First-principles data

crystal  space group  system  theory  remark  result
Mo(110)-(2×1) with 0.5 ML of O in threefold hollow sites  -  C atom (bonded to 3 H and N; one of 8 alike) of intact adsorbed Zr(NMe2)4, at a coverage of 0.89/nm²  r2SCAN ΔSCF on r2SCAN+rVV10 geometries  not checked against measurements; partly dissociated, with a bond stretched by over 18%  C 1s binding energy shift relative to C bonded to 3 H and N in gas-phase Zr(NMe2)4, with the work function of the adsorbate-free surface added -0.61 eV; initial-state part of the C 1s shift (relative to C bonded to 3 H and N in gaseous Zr(NMe2)4, after adding the adsorbate-free surface's work function) 1.37 eV; final-state (screening) part of the C 1s shift (relative to C bonded to 3 H and N in gaseous Zr(NMe2)4, after adding the adsorbate-free surface's work function) -1.98 eV
α-Al2O3  R-3c  C on O's site next to C on O's site, charge -2, atom: C with 4 Al at 1.89 to 2.05 Å and 1 C at 1.90 Å, part of the defect  PBEsol ΔSCF on r2SCAN geometries  such values missed their lab check; less sure, as charge may have moved towards the hole  ΔE_B(C 1s) relative to C_Al (q = +1) -11.00 eV
amorphous SiO2 with 4.1 OH per nm²  -  C atom (in a molecule with no bond to the surface; bonded to 3 H and C) of intact adsorbed MeCHO, coverage 0.69 per nm²  HSE06 ΔSCF on r2SCAN+rVV10 geometries  not checked against measurements; one small patch, and a learned potential made the glass; the surface is metastable, as it has a lower form; at best metastable, as a reacted form is lower  core-level C 1s binding-energy shift (relative to C bonded to 3 H and C in gaseous MeCHO) -0.17 eV
SiO2 on polar 4H-SiC surfaces  -  C atom (bonded to 1 H at 1.08 Å and 3 Si at 1.86 to 1.87 Å; bonded to the added H; 0.8 Å into the 4H-SiC from the interface at the C face (000-1) of 4H-SiC) at interstitial H (charge 0; spin moment 1 μB; 0.3 Å into the amorphous SiO2 from the interface at the C face (000-1) of 4H-SiC) in a stack  HSE06 ΔSCF  atoms' shifts narrowly missed their lab check; one small model of the interface; the mean of any spin-split line  C 1s core-level shift relative to the mean binding energy inside defect-free 4H-SiC 0.02 eV
amorphous InGaZnO4 surface with OH at an areal density of 6.9 nm⁻²  -  C atom (bonded to 3 H and Al; C-Al 1.97 Å) of intact adsorbed AlMe2Cl, at a coverage of 0.86/nm²  HSE06 ΔSCF on r2SCAN+rVV10 geometries  not checked against measurements; one small patch, and a learned potential made the glass; the surface is metastable, as it has a lower form; a bond of the surface opens  shift in C 1s binding energy from that of C bonded to 3 H and Al in gas-phase dimethylaluminum chloride (DMAC) -1.53 eV
C  Fd-3m  Si on C's site, charge 0, atom: C with 3 C at 1.52 Å and 1 Si at 1.72 Å, 1.7 Å from the defect  PBEsol ΔSCF on r2SCAN geometries  such values missed their lab check; r2SCAN's shift here is over 100% off that measured for like bonds  E_B(C 1s) − E_B(C 1s, perfect crystal) -1.14 eV
pristine RuAl (110) facet  -  C atom (bonded to H, 2 C and Ru, and to Ru of the surface) of intact adsorbed Ru(EtCp)2, at a coverage of 1.00/nm²  RPBE ΔSCF on r2SCAN+rVV10 geometries  not checked against measurements; partly dissociated, with a bond stretched by over 18%; at best metastable, as a reacted form is lower  C 1s XPS chemical shift vs. C bonded to H, 2 C and Ru in the free Ru(EtCp)2 molecule (non-hydrogen neighbours at 1.43, 1.43 and 2.18 Å), after addition of the work function of the adsorbate-free surface -0.35 eV
adsorbate-free W(110)  -  C atom (bonded to 3 H and Si; one of 3 alike) of intact adsorbed SiMe3(NMe2), at a coverage of 0.88/nm²  PBEsol ΔSCF on r2SCAN+rVV10 geometries  not checked against measurements; the hole is probably overscreened in this small cell; a charge-transfer final state, so the main line may lie higher  C 1s core-level shift vs. C bound to 3 H and Si in gas-phase DMATMS after adding the work function of the adsorbate-free surface 0.34 eV
hydroxylated m-ZrO2(-111) slab with 4.5 bridge-bonded OH per nm² of surface  -  C atom (in C9H17N2Zr; bonded to H, 2 C and Zr; one of 5 alike) of the adsorbed product of the step O-H* + ZrCp(NMe2)3 → O-Zr(C5H5)(NMe2)2* + HNMe2, at a coverage of 0.75/nm²  PBEsol ΔSCF on r2SCAN+rVV10 geometries  not checked against measurements; the product may have lower forms  core-level C 1s binding-energy shift (relative to C bonded to H, 2 C and Zr in gaseous ZrCp(NMe2)3) -0.62 eV
adsorbate-free Ir(111)  -  C atom (bonded to 3 H and N; one of 3 alike) of intact adsorbed NMe3, at a coverage of 0.98/nm²  PBEsol ΔSCF on r2SCAN+rVV10 geometries  not checked against measurements  core-level C 1s binding-energy shift (relative to C bonded to 3 H and N in gaseous NMe3, after adding the adsorbate-free surface's work function) -0.46 eV
Ru(0001), with a quarter layer of O in hcp hollows (2×2)  -  C atom (bonded to H, 2 C and Ru; one of 4 alike) of intact adsorbed tricarbonyl(1,3-cyclohexadiene)ruthenium, coverage 0.99 per nm²  PBEsol ΔSCF on r2SCAN+rVV10 geometries  not checked against measurements  core-level C 1s binding-energy shift (relative to C bonded to H, 2 C and Ru in gaseous Ru(chd)(CO)3, 1.43, 1.51 and 2.22 Å from its heavy neighbours, after adding the adsorbate-free surface's work function) -0.89 eV
hydrogen-passivated Si(100)-2×1 surface with a single H on every dimer atom  -  C atom (in C8H11O2Si; bonded to 2 C and Si) of the adsorbed product of the step Si-H* + SiPh(OMe)3 → Si-SiPh(OMe)2* + MeOH, at a coverage of 0.85/nm²  r2SCAN ΔSCF on r2SCAN+rVV10 geometries  not checked against measurements; the product may have lower forms  core-level C 1s binding-energy shift (relative to C bonded to 2 C and Si in gaseous SiPh(OMe)3) -0.84 eV; initial-state part of the C 1s shift (relative to C bonded to 2 C and Si in gaseous SiPh(OMe)3) 0.43 eV; final-state (screening) part of the C 1s shift (relative to C bonded to 2 C and Si in gaseous SiPh(OMe)3) -1.27 eV